First-principles data

| formula | system | method | remark | result |
|---|---|---|---|---|
| a-SiO2 with an OH site density of 4.1 sites/nm² | reaction OH* + CF3COOH → O2CCF3* + H2O, 1.45 nm² cell, gas at 10 Pa | transition-state theory on optB88-vdW//r2SCAN+rVV10 | r2SCAN+rVV10 missed its lab check on sticking probabilities; one patch of a glass that a learned potential made; the slab has a lower form | Arrhenius activation energy of the reaction from the adsorbed state (250 °C) 1.12 eV; log10 of the rate constant of the reaction from the adsorbed state in s⁻¹ (250 °C) 0.8; log10 of the reverse rate constant in s⁻¹ (250 °C) 4.7; log10 of the reaction probability per collision (250 °C) -7.3 |
| amorphous Si3N4 with 4.3 NH2 and 4.3 NH per nm² | reaction [C4H10O3Si]H* + HfCp(NMe2)3 → [C4H10O3Si]Hf(C5H5)(NMe2)2* + HNMe2 (HfCp(NMe2)3 = (cyclopentadienyl)tris(dimethylamido)hafnium) at a full inhibitor layer of butyltrihydroxysilane (bound by Si(nBu)(OH)3 + NH2* → SiC4H11O3* + NH3; 3.4 per nm²), 1.16 nm² cell, gas at 10 Pa | transition-state theory on optB88-vdW//r2SCAN+rVV10 | not checked against measurements; an unconfirmed saddle; its edge-sharing tetrahedra may be unusually reactive; one patch of a glass that a learned potential made; the slab has a lower form; with estimated vibrations | Arrhenius activation energy of the reaction from the adsorbed state (250 °C) 0.78 eV; log10 of the rate constant of the reaction from the adsorbed state in s⁻¹ (250 °C) 1.5; log10 of the reverse rate constant in s⁻¹ (250 °C) 10.0; log10 of the reaction probability per collision (250 °C) -8.7 |
| a-Al2O3 with an OH site density of 7.2 sites/nm² | reaction O-H* + MoO2Cl2 → O-MoO2Cl* + HCl at a full inhibitor layer of methanesulfonic acid (bound by MeSO3H + OH* → CH3SO3* + H2O; 3.6 per nm²), less one molecule per cell,, 1.11 nm² cell, gas at 10 Pa | transition-state theory on r2SCAN+rVV10 | not checked against measurements; one patch of a glass that a learned potential made; the slab has a lower form; with estimated vibrations | Arrhenius activation energy of the reaction from the adsorbed state (400 °C) 1.34 eV; log10 of the prefactor of the reaction from the adsorbed state in s⁻¹ (400 °C) 13.2; log10 of the rate constant of the reaction from the adsorbed state in s⁻¹ (400 °C) 3.2; log10 of the reaction probability per collision (400 °C) -4.8 |
| bare W(110) surface | reaction Mo(cht)(CO)3 → C10H7MoO3* + H* (by C-H scission; Mo(cht)(CO)3 = tricarbonyl(cycloheptatriene)molybdenum) at a full inhibitor layer of (dimethylamino)trimethylsilane (bound by SiMe3(NMe2) → SiC5H14N* + ½ H2; 2.0 per nm²), less one molecule per cell,, 1.48 nm² cell, gas at 10 Pa | transition-state theory on rev-vdW-DF2//r2SCAN+rVV10 | not checked against measurements; an unconfirmed saddle; other bonds change too; with estimated vibrations | Arrhenius activation energy of the reaction from the adsorbed state (250 °C) 0.70 eV; log10 of the rate constant of the reaction from the adsorbed state in s⁻¹ (250 °C) 6.3; log10 of the reverse rate constant in s⁻¹ (250 °C) 4.7; log10 of the reaction probability per collision (250 °C) 0.0 |
| bare Ru(0001) surface | reaction Ru(EtCp)2 → C14H17Ru* + H* (by C-H scission; Ru(EtCp)2 = bis(ethylcyclopentadienyl)ruthenium) at a full inhibitor layer of C6H6 (bound by C6H6 → C6H6*; 2.5 per nm²), less one molecule per cell,, 1.57 nm² cell, gas at 10 Pa | transition-state theory on r2SCAN+rVV10 | not checked against measurements; the inhibitors move aside, over an unknown barrier; with estimated vibrations | Arrhenius activation energy of the reaction from the adsorbed state (250 °C) 0.71 eV; log10 of the prefactor of the reaction from the adsorbed state in s⁻¹ (250 °C) 12.8; log10 of the rate constant of the reaction from the adsorbed state in s⁻¹ (250 °C) 6.0; log10 of the reverse rate constant in s⁻¹ (250 °C) -1.1; log10 of the reaction probability per collision (250 °C) -4.2 |
| a-HfO2 with an OH site density of 6.7 sites/nm² | reaction O-H* + HfCpCl3 → O-Hf(C5H5)Cl2* + HCl (HfCpCl3 = trichloro(cyclopentadienyl)hafnium) at a full inhibitor layer of bis(dimethylamino)dimethylsilane (bound by SiMe2(NMe2)2 + H* → SiC4H12N* + C2H7N; 1.7 per nm²), 1.19 nm² cell, gas at 10 Pa | transition-state theory on rev-vdW-DF2//r2SCAN+rVV10 | not checked against measurements; from a constrained structure, not a true saddle; one patch of a glass that a learned potential made; with estimated vibrations | Arrhenius activation energy of the reaction from the adsorbed state (250 °C) 0.36 eV; log10 of the rate constant of the reaction from the adsorbed state in s⁻¹ (250 °C) 7.6; log10 of the reaction probability per collision (250 °C) -12.5 |
| bare TiN(100) | reaction [C5H7O2]* + Mo(C6H6)2 → [C5H7O2]Mo(C6H6)* + C6H6 at a full inhibitor layer of acetylacetone (enol) (bound by Hacac → C5H7O2* + ½ H2; 3.4 per nm²), less one molecule per cell,, 1.78 nm² cell, gas at 10 Pa | transition-state theory on r2SCAN+rVV10 | not checked against measurements; from a constrained structure, not a true saddle; its electronic state is in doubt; the top may be a constrained point on the way into the layer; with estimated vibrations | Arrhenius activation energy of the reaction from the adsorbed state (250 °C) 1.64 eV; log10 of the prefactor of the reaction from the adsorbed state in s⁻¹ (250 °C) 12.7; log10 of the rate constant of the reaction from the adsorbed state in s⁻¹ (250 °C) -3.1 |